Relaxed structures from a DFT study of interstitial O near the interface of amorphous HfO2 on amorphous In3GaZn2O8

They can include metastable forms and reference structures, such as a clean host or a free molecule. Learned potentials proposed many of the starting structures, and made any amorphous part.

A periodic cell (Ga20Hf80In60O321Zn40, charge -2), relaxed in HSE06:
521
Lattice="11 11 0 -11 11 0 0 0 26.6804" pbc="T T T"
O 5.129 14.388 0.056
O 2.683 12.174 0.19
In 1.704 9.139 0.255
O 4.328 16.941 0.307
In 1.656 20.304 0.289
O 4.324 5.695 0.35
O 5.015 10.886 0.487
O -6.019 11.107 0.57
Ga 0.802 4.069 0.738
O 3.496 8.256 0.705
O -7.559 8.385 0.705
Ga 0.806 15.177 0.736
O -0.53 5.363 0.925
O -0.567 16.503 0.883
In -1.395 1.824 0.964
Zn 4.528 12.789 0.993
In -1.347 12.875 0.959
O 0.417 7.737 1.134
Zn -5.962 12.954 1.137
O 0.258 18.873 1.151
O -3.996 5.376 1.412
Zn -4.092 7.475 1.435
O 7.354 9.7 1.448
O -3.969 16.338 1.417
O -3.539 9.69 1.454
O -2.133 7.372 1.592
Zn 6.899 7.45 1.566
In -1.355 9.413 1.781
In -1.45 20.429 1.8
O 0.556 2.605 1.915
O 0.754 10.195 1.864
In -9.108 11.989 1.942
O 1.915 16.17 1.942
O 0.676 21.285 1.906
O 1.92 5.052 1.962
In 4.792 9.53 2.045
In -6.185 9.589 1.968
O 0.56 13.759 1.968
Zn 5.716 15.038 2
In 3.649 6.506 2.1
Zn 7.093 11.505 2.109
In 1.791 12.038 2.131
In 3.63 17.613 2.104
Zn -3.776 11.462 2.209
O -2.258 18.459 2.205
In -2.162 5.273 2.359
Ga 0.721 6.433 2.427
In -2.128 16.263 2.365
Ga 0.679 17.524 2.407
O -1.741 11.429 2.48
O 9.166 11.425 2.466
O -7.465 13.199 2.455
O -4.584 13.324 2.53
O 6.316 13.25 2.482
Zn -5.041 15.185 2.488
O 3.489 13.216 2.647
O -5.643 7.707 2.747
O -1.89 3.215 2.789
O 5.313 7.634 2.819
O -1.884 14.213 2.783
O 3.096 10.441 3.006
O -7.912 10.466 2.958
O 2.061 18.453 3.233
Zn 2.991 3.847 3.299
O 2.114 7.34 3.275
Zn 3.027 14.937 3.334
O 4.632 16.086 3.312
O 4.587 5.043 3.474
O -5.227 10.765 3.53
O 5.752 10.706 3.578
O -0.524 5.948 3.667
In 1.536 9.237 3.702
O -0.473 16.855 3.669
In 1.477 20.334 3.715
O -0.726 9.12 3.887
Zn -6.789 11.893 3.856
Zn 4.257 11.906 3.893
Zn 7.584 13.453 3.916
O -0.735 20.185 3.924
In -0.055 3.392 4.004
Zn -3.259 13.428 3.984
In -0.017 14.497 3.998
O 0.618 1.324 4.318
O -3.099 5.662 4.266
O 0.667 12.319 4.264
O -3.153 16.59 4.261
In -1.061 11.155 4.502
In 9.874 11.191 4.5
In -1.872 18.435 4.495
In -5.233 6.544 4.59
In -1.787 7.413 4.647
In 5.709 6.577 4.713
O 1.803 4.015 4.771
O -3.749 8.112 4.834
O 1.844 15.031 4.818
O 7.189 8.077 4.978
O -2.996 11.676 4.955
O 7.949 11.714 4.956
In -4.395 9.947 5.292
In 6.599 9.954 5.334
O -7.566 12.341 5.513
O 3.461 12.32 5.561
O 3.798 17.917 5.638
O -1.218 3.699 5.67
O 3.787 6.894 5.72
O -3.951 14.08 5.705
O 7.032 14.117 5.691
O -1.214 14.662 5.663
O -9.187 9.334 5.764
O 1.819 9.265 5.76
Ga -2.927 4.662 5.856
Ga -2.931 15.646 5.865
In 2.566 5.248 6.246
In -9.515 12.105 6.25
In 1.515 12.158 6.236
O -4.719 5.534 6.337
O -6.294 9.723 6.295
In 2.587 16.3 6.263
O 4.713 9.701 6.378
O -4.729 16.479 6.379
O -1.153 18.86 6.447
O -1.134 7.916 6.545
Ga -7.678 8.477 6.492
Ga 3.322 8.466 6.546
O -0.347 11.046 6.509
O 10.592 11.036 6.519
Ga -6.777 11.409 6.903
In 7.602 12.445 6.942
Zn -5.52 14.584 6.887
Zn 5.483 14.603 6.875
Zn 0.211 20.151 6.907
Zn 0.279 9.17 6.96
Ga 4.231 11.396 6.96
In -3.397 12.411 6.956
O -3.602 10.349 7.196
O 7.418 10.38 7.218
O -5.46 12.562 7.406
O 5.546 12.576 7.422
O 3.796 4.23 7.513
O -2.229 5.302 7.476
O 0.989 5.502 7.51
O 3.82 15.271 7.514
O -2.233 16.274 7.484
O 0.997 16.506 7.516
In -0.453 3.96 7.675
In -0.446 14.964 7.668
O 0.821 2.235 7.921
Ga -1.872 7.034 7.936
O -8.292 11.285 7.913
O 2.697 11.284 7.944
O 0.832 13.246 7.922
Ga -1.877 18.029 7.876
O -1.95 2.307 8.083
O -1.942 13.286 8.08
Zn -4.65 6.056 8.156
Zn -4.634 17.034 8.184
O 2.825 19.093 8.234
O 2.808 8.096 8.282
In -0.697 11.575 8.561
In 10.272 11.564 8.559
O 7.526 7.547 8.724
O -3.481 7.552 8.742
O -4.69 15.061 8.831
O 6.321 15.088 8.816
O 0.435 20.734 8.819
O 0.448 9.751 8.857
Zn 1.454 6.715 8.99
Zn 1.457 17.728 8.985
In 7.01 9.644 9.08
In -3.992 9.656 9.084
O -0.618 7.013 9.292
Zn -8.881 12.909 9.344
O -0.636 18.014 9.255
Zn -5.599 12.307 9.414
Zn 5.419 12.322 9.428
Zn 2.129 12.91 9.353
In -8.422 9.765 9.501
In 2.587 9.774 9.538
In 4.288 4.452 9.55
O -6.01 10.375 9.578
O 5.006 10.391 9.585
In 4.301 15.46 9.552
O -1.984 10.03 9.734
O 9.009 10.036 9.74
O -3.732 12.234 9.731
In -2.993 14.341 9.745
In -2.996 3.354 9.757
O -0.98 4.225 9.799
O -5.737 6.415 9.832
O 5.26 6.405 9.835
O 7.276 12.269 9.76
O -0.977 15.214 9.79
O -7.034 13.44 9.891
O 3.974 13.449 9.898
Ga -0.531 19.784 10.228
O 2.648 5.646 10.254
Ga -0.524 8.791 10.255
O 2.656 16.65 10.25
O -0.592 1.186 10.513
O -0.587 12.182 10.52
O 1.299 8.029 10.709
O -8.705 11.421 10.729
O 1.294 19.024 10.677
Ga -1.216 5.892 10.78
O 2.302 11.432 10.757
Ga -1.216 16.891 10.751
In -4.004 7.045 10.977
In 6.997 7.041 10.981
In 3.77 7.169 11.13
In 3.779 18.167 11.137
O 1.638 2.947 11.183
O -3.005 5.257 11.174
O -4.377 9.06 11.157
O 6.628 9.056 11.157
In -2.491 11.565 11.245
O 1.638 13.95 11.182
O -3.002 16.253 11.158
O -1.856 7.649 11.333
In 8.512 11.573 11.258
O -1.852 18.645 11.316
O -7.459 9.128 11.542
O 3.559 9.131 11.54
Ga -5.863 10.113 11.537
Ga 5.15 10.118 11.542
In -0.399 3.015 11.579
In -0.4 14.015 11.578
O -2.488 2.699 11.782
Zn -10.261 11.368 11.834
O -2.496 13.69 11.764
Zn 0.739 11.37 11.851
In -7.454 12.902 11.917
In 3.548 12.908 11.927
O 4.036 4.053 12.108
In 2.023 4.766 12.105
O -0.218 9.675 12.085
O 4.037 15.056 12.115
In 2.023 15.771 12.096
O -0.135 16.225 12.148
O -0.213 20.672 12.065
O -0.134 5.224 12.165
O -5.594 11.867 12.222
O 5.41 11.873 12.232
O 5.398 6.74 12.546
O -5.593 6.737 12.552
In 1.311 8.311 12.779
In 1.319 19.317 12.754
Zn -2.963 4.2 12.915
Zn -2.96 15.201 12.897
O -2.943 10.693 13.029
O 8.057 10.688 13.034
In -1.887 8.786 13.089
O 2.592 17.586 13.145
In -1.884 19.784 13.07
O -0.177 1.499 13.153
O 2.587 6.578 13.159
O -0.177 12.505 13.16
Ga 4.964 5.087 13.271
Ga 4.968 16.085 13.278
O -8.384 11.999 13.559
O 2.62 12.005 13.573
O -5.798 9.842 13.662
O 5.202 9.848 13.673
O -4.611 15.094 13.797
O 6.385 15.088 13.815
O -0.301 18.487 13.838
O 1.224 3.916 13.944
O -0.307 7.48 13.857
O 1.225 14.921 13.94
Zn -5.131 8.038 13.99
Zn 5.868 8.041 13.982
O 7.729 7.735 14.094
O -3.27 7.755 14.128
Hf -4.636 11.4 14.212
Hf 6.353 11.413 14.218
Zn -7.623 10.363 14.324
Zn 3.37 10.363 14.337
Hf -0.031 16.576 14.349
O -1.805 4.587 14.42
Hf -0.03 5.568 14.367
O -1.8 15.582 14.404
O -8.764 8.768 14.619
O 2.24 8.764 14.627
Hf 1.19 2.017 14.683
Zn -1.205 11.721 14.705
Zn 9.786 11.726 14.697
Hf 1.191 13.026 14.688
O 4.318 5.299 15.007
O 4.314 16.304 15.01
O -5.773 12.92 15.094
O 5.213 12.927 15.112
Hf 3.125 7 15.338
Hf 3.128 18.009 15.332
O -10.508 10.947 15.387
O 0.498 10.944 15.398
O -2.916 11.444 15.402
O 8.07 11.473 15.392
Zn -2.7 6.733 15.598
Zn -2.712 17.725 15.576
O -0.555 2.436 15.659
O -6.105 7.975 15.686
O 4.891 7.971 15.677
O -0.555 13.433 15.665
O 1.486 5.898 15.805
Hf -5.168 14.899 15.772
Hf 5.818 14.906 15.791
O 1.483 16.911 15.785
O -0.985 5.951 16.248
O -5.139 10.748 16.166
O 5.863 10.762 16.186
O -8.53 13.372 16.22
O 2.462 13.367 16.235
O -0.989 16.957 16.228
O -7.876 10.713 16.28
O 3.125 10.709 16.295
Hf -1.736 3.863 16.441
O -4.051 5.464 16.393
O -3.5 13.816 16.383
O 7.482 13.822 16.403
Hf -1.729 14.87 16.431
O -4.048 16.457 16.387
Hf -9.623 9.734 16.675
Hf 1.373 9.744 16.706
Hf -6.644 12.199 16.84
Hf 4.341 12.208 16.859
O -3.337 7.946 17.093
O 7.647 7.945 17.063
O 2.455 7.829 17.229
Hf -5.17 8.941 17.21
Hf 5.813 8.931 17.206
O 2.459 18.833 17.217
Hf -3.184 11.934 17.328
Hf 7.788 11.929 17.323
O -6.331 14.391 17.332
O 4.641 14.398 17.348
O -0.204 8.293 17.404
O -0.209 19.299 17.371
O 0.152 4.116 17.591
Hf 0.659 6.419 17.634
O 0.162 15.132 17.579
Hf 0.652 17.424 17.615
O -1.506 10.699 17.708
O 9.472 10.698 17.667
Hf 2.036 3.32 17.899
Hf 2.044 14.326 17.912
O -1.74 2.096 18.232
O -2.347 4.676 18.215
O -1.737 13.103 18.245
O -2.34 15.681 18.203
O -5.034 12.272 18.298
O 5.947 12.278 18.327
Hf -1.954 19.819 18.347
Hf -3.902 6.034 18.36
O -5.673 7.408 18.443
O 5.326 7.398 18.445
Hf -1.937 8.822 18.39
Hf -3.904 17.027 18.355
O -6.475 9.919 18.527
O 4.507 9.899 18.531
O -3.756 10.039 18.534
O 7.225 10.033 18.521
O -9.697 10.675 18.467
O 1.3 10.694 18.486
O 2.197 5.188 18.691
O -7.616 12.887 18.665
O 3.37 12.887 18.692
O 2.199 16.21 18.687
O 0.922 2.138 19.112
O 0.904 13.165 19.118
Hf -0.497 0.578 19.218
Hf -0.49 11.593 19.262
O -4.988 15.789 19.322
O 5.982 15.814 19.307
Hf -0.93 3.692 19.435
Hf -7.332 8.185 19.434
Hf -5.736 13.979 19.432
Hf -0.915 14.709 19.429
O -0.286 5.898 19.502
O -2.644 7.195 19.524
Hf 3.657 8.168 19.456
Hf 5.246 14.004 19.464
O -0.294 16.93 19.478
O -2.644 18.202 19.499
O 1.559 7.74 19.78
O 1.553 18.77 19.755
O -0.945 9.483 20.042
Hf 5.894 10.707 20.032
O -0.964 20.508 19.989
Hf -5.043 10.72 20.063
Hf -8.478 11.688 20.082
Hf 2.509 11.701 20.132
O -4.151 13.382 20.488
O 6.847 13.469 20.502
Hf 1.566 5.79 20.631
O 3.665 6.532 20.638
Hf 1.556 16.817 20.609
O -1.146 1.949 20.686
O -2.261 4.511 20.73
O -6.465 12.03 20.711
O 4.533 12.052 20.744
O -1.147 12.987 20.71
O -2.273 15.52 20.716
O 3.665 17.581 20.656
O -8.256 9.746 20.761
O 2.741 9.741 20.771
O 5.088 9.031 20.917
O -5.905 9.057 20.904
O 0.507 3.993 21.017
O -10.346 11.2 20.992
O 0.658 11.207 21.02
O 0.495 15.067 21.006
Hf -1.663 6.352 21.149
O -6.667 14.657 21.13
Hf -1.679 17.355 21.148
Hf 0.763 9.095 21.244
O 4.321 14.717 21.164
Hf 0.722 20.098 21.192
O -3.62 10.62 21.423
O 7.322 10.652 21.376
O -8.675 12.918 21.717
O 2.302 12.983 21.712
O 0.144 6.968 21.896
O 0.135 18.02 21.859
Hf -3.509 3.513 22.002
Hf -3.478 14.449 21.969
Hf 0.341 2.142 22.066
O -2.837 7.666 22.133
Hf 0.318 13.212 22.136
O -2.966 18.61 22.08
Hf 4.424 5.468 22.216
Hf 4.419 16.511 22.241
O -4.562 5.267 22.357
O -4.554 16.148 22.378
O 2.292 5.583 22.509
O 2.283 16.663 22.511
Hf -7.068 9.189 22.611
Hf -6.808 13.146 22.649
Hf 3.97 9.105 22.671
Hf 8.191 9.518 22.655
Hf -2.64 9.589 22.728
Hf 4.15 13.158 22.686
O 2.053 8.479 22.846
O 1.983 19.608 22.829
O -0.793 20.403 22.797
O -0.625 9.455 22.86
O -2.14 5.355 23.078
O 4.102 11.042 23.134
O -6.726 11.072 23.127
O -2.114 16.407 23.076
O 4.927 7.276 23.206
O -4.756 13.325 23.241
O 6.188 13.391 23.236
O -2.119 2.6 23.258
O -6.149 7.439 23.26
O -2.061 13.645 23.258
O -6.925 15.023 23.622
O 0.576 0.656 23.724
O 0.449 11.892 23.727
O 4.09 15.095 23.665
O 0.426 3.215 23.803
Hf -3.71 6.637 23.77
Hf 1.341 6.784 23.839
O 0.465 14.39 23.807
Hf -3.762 17.581 23.776
Hf 1.385 17.898 23.778
O 7.227 8.658 24.234
O 8.566 10.906 24.238
O -3.622 8.677 24.27
O -2.28 10.94 24.322
Hf -1.292 4.152 24.531
O 3.201 12.89 24.516
Hf -1.241 15.226 24.526
O -7.785 12.838 24.558
Hf -3.408 12.694 24.68
Hf 7.488 12.674 24.669
Hf -0.546 21.257 24.698
O 4.114 9.119 24.788
O -7.243 9.273 24.835
Hf -0.199 10.259 24.774
O -0.043 5.756 24.933
O -0.046 16.976 24.859
O -5.232 5.866 24.986
O 2.862 6.273 25.015
O -4.815 11.194 24.977
O 6.031 11.275 24.954
O -5.215 16.741 25.012
O 2.85 17.4 24.997
O 0.479 8.224 25.209
O 0.565 19.533 25.248
Hf 1.166 1.869 25.266
O 1.866 10.412 25.276
Hf 3.903 11.089 25.301
Hf -6.831 11.167 25.296
Hf 1.247 12.942 25.351
O -3.022 3.505 25.455
O -2.591 6.273 25.469
O -2.938 14.515 25.462
O -2.574 17.321 25.482
Hf 3.844 4.296 25.588
Hf 4.564 7.327 25.618
Hf -6.476 7.493 25.588
Hf 3.846 15.473 25.62
Hf -3.576 9.913 26.055
Hf 7.148 9.891 26.064
O -0.171 0.544 26.198
O -0.434 3.082 26.194
O -0.404 14.203 26.222
O 2.085 14.781 26.153
Hf -0.928 18.141 26.25
O -1.779 20.123 26.239
O 2.138 3.499 26.275
Zn -4.117 4.856 26.258
Hf -0.94 7.068 26.345
O -1.582 9.189 26.257
O -0.125 11.671 26.306
Zn -4.225 15.652 26.319
O -5.722 14.152 26.357
O -4.92 8.381 26.526
O -8.641 11.34 26.496
O 6.134 8.159 26.585
O 7.926 11.96 26.617
O -3.054 12.003 26.673
